1. Rh(hfac)(CO)₂(ads) → Rh(CF₃C(O)CC(CF₃)O)(CO)₂(ads) + H(ads) on Rh(111) bearing 15.9 Zn atoms per square nanometre, 1.57 nm² cell, hfac: hexafluoroacetylacetonate: harmonic transition-state theory on r²SCAN+rVV10//rev-vdW-DF2 (remark: the same calculation in rev-vdW-DF2 missed its lab check on clean surfaces' barriers; the barrier may be too high, as the path starts above the reactants' lowest state; the slab's lower magnetic state isn't used; may be too fast, as any rise to the separated fragments isn't counted) log10 k_f(200 °C) in s⁻¹ -12.1, log10 k_f(300 °C) in s⁻¹ -7.4, log10 k_f(400 °C) in s⁻¹ -4.2, log10 of the probability of reaction per surface impingement from the gas at 300 °C -12.5
2. CH₃CH₂OH(ads) → CH₂CH₂OH(ads) + H(ads) on Ru(0001) with 2.9 nm⁻² of preadsorbed trimethylenemethane, 1.02 nm² cell, tmm: trimethylenemethane: harmonic transition-state theory on r²SCAN+rVV10//rev-vdW-DF2 (remark: the same calculation in rev-vdW-DF2 missed its lab check on clean surfaces' barriers) log10 k_f(200 °C) in s⁻¹ 0.2, log10 k_f(300 °C) in s⁻¹ 1.9, log10 k_f(400 °C) in s⁻¹ 3.1, common logarithm of the rate constant of the back reaction in s⁻¹ per site, at 300 °C and unit coverages 4.7, decadic logarithm of the reactive sticking coefficient at 300 °C in the absence of blocking by the layer -10.6
3. ZrCl₄* + AlH₃* → AlH₃Cl* + ZrCl₃* on the Al-terminated (110) surface of D0₂₃ ZrAl₃: harmonic transition-state theory on r²SCAN+rVV10//rev-vdW-DF2 (remark: the same calculation in rev-vdW-DF2 missed its lab check on barriers) log10 of the forward rate coefficient in s⁻¹ per surface site at 200 °C, for unit coverages of the reactants -1.3, log10 of the forward rate coefficient in s⁻¹ per surface site at 300 °C, for unit coverages of the reactants 1.2, log10 of the forward rate coefficient in s⁻¹ per surface site at 400 °C, for unit coverages of the reactants 3.0, common logarithm of the rate constant of the back reaction in s⁻¹ per site, at 300 °C and unit coverages 8.6
4. reaction HI* → H* + I* on Ir(111) precovered with 1.9 (Cp) per nm², 1.61 nm² cell: harmonic transition-state theory on RPBE//rev-vdW-DF2 (remark: the layer rearranges into a lower form than its reference; the layer has a lower arrangement that the search missed; counts from the reactant's rearranged layer; the top may be too high, as its layer is in a higher form than the reactant's; the saddle is mainly another motion than the bond's breaking) log10 k_f(200 °C) in s⁻¹ 9.2, log10 k_f(300 °C) in s⁻¹ 9.7, log10 k_f(400 °C) in s⁻¹ 10.1
5. scission of surface-bound CH₃OH into surface-bound CH₃ and OH on Mo(110) predosed with O to 8.0 atoms/nm², 1.12 nm² cell: harmonic transition-state theory on RPBE//rev-vdW-DF2 log10 k_f(200 °C) in s⁻¹ 2.6, log10 k_f(300 °C) in s⁻¹ 4.6, log10 k_f(400 °C) in s⁻¹ 6.1, common logarithm of the rate constant of the back reaction in s⁻¹ per site, at 300 °C and unit coverages -3.4
6. the reaction CHCHCHC* → CCHCHC* + H* on Mo/Si-terminated tetragonal MoSi2(110): harmonic transition-state theory on RPBE//rev-vdW-DF2 log10 k_f(200 °C) in s⁻¹ 4.2, log10 k_f(300 °C) in s⁻¹ 5.8, log10 k_f(400 °C) in s⁻¹ 6.9, common logarithm of the rate constant of the back reaction in s⁻¹ per site, at 300 °C and unit coverages 6.3
7. reaction Ni(dmap)2* → Ni(CH3N(CH3)CH2C(CH3)O)(dmap)* + H* on Al/Ni-terminated NiAl(110) precovered with 12.2 Al per nm², 1.64 nm² cell, dmap: 1-dimethylamino-2-propoxide: harmonic transition-state theory on rev-vdW-DF2 (remark: this method missed its lab check on clean surfaces' barriers; only an estimate, as no saddle converged; may be too fast, as any rise to the separated fragments isn't counted; further bonds break past the saddle) log10 k_f(200 °C) in s⁻¹ 0.4, log10 k_f(300 °C) in s⁻¹ 2.8, log10 k_f(400 °C) in s⁻¹ 4.6, log10 of the probability of reaction per surface impingement from the gas at 300 °C 0.0
8. dissociation of adsorbed Si₃H₈ into adsorbed SiH₃SiH₂ and SiH₃ on the Si-terminated (111) surface of C54 TiSi₂ carrying 5.9 I atoms per nm², 1.36 nm² cell: harmonic transition-state theory on optB88-vdW//rev-vdW-DF2 (remark: the same calculation in rev-vdW-DF2 missed its lab check on clean surfaces' barriers; it may split as it lands; the layer has a lower arrangement that the search missed; the layer rearranges into a higher form than its reference, and a lower one may exist) log10 k_f(200 °C) in s⁻¹ -5.6, log10 k_f(300 °C) in s⁻¹ -2.8, log10 k_f(400 °C) in s⁻¹ -0.9
9. reaction Al(CH3)(Cp)* → Al(CH3)* + (Cp)* on Al/Cu-terminated θ-CuAl2(101): harmonic transition-state theory on RPBE//rev-vdW-DF2 log10 k_f(200 °C) in s⁻¹ 10.8, log10 k_f(300 °C) in s⁻¹ 11.1, log10 k_f(400 °C) in s⁻¹ 11.3, common logarithm of the rate constant of the back reaction in s⁻¹ per site, at 300 °C and unit coverages 9.7